## α-cristobalite SiO2(101) with 4.9 single silanols per nm², band of the O-H stretch of hydrogen-bonded OH bonded to Si (the higher in wavenumber of 2 such; one mode per cell) at the reacting site after the step O-SiMe3* + SiH(NMe2)3 → O-SiH(NMe2)2* + SiMe3(NMe2) (earlier: SiMe3(NMe2) binds at O-H and loses NMe2 as HNMe2), 1.6 nm² cell
r2SCAN+rVV10 results
remark: not checked against measurements; the product may have lower forms
infrared band strength per cell for out-of-plane polarisation: 16 km/mol

## (0001) face of beta-Si3N4 carrying 6.0 NH2 sites and 6.0 NH sites per nm², band of the antisymmetric Si-C stretch of CH3 bonded to Si (mixed with the rock of CH3 bonded to Si; skeletal bend at Si bonded to two C, Cl and N; one mode per cell) at the reacting site after the step N-H* + SiMe3Cl → N-SiMe2Cl* + CH4, 1.5 nm² supercell
r2SCAN+rVV10 results
remark: not checked against measurements; the product may have lower forms
infrared band strength per cell for out-of-plane polarisation: 1.7 km/mol